compound & system & functional & remark & Cd 3d BE shift referenced to the cadmium-on-gallium defect with charge -1 [eV] \\
\hline
wurtzite gallium nitride & Vac$_{N}$-Cd$_{Ga}$, charge +2, atom: Cd with 3 N at 2.14 Å, part of the defect & HSE06 ΔSCF on r2SCAN geometries & such values missed their lab check, which had only other elements & 2.16 \\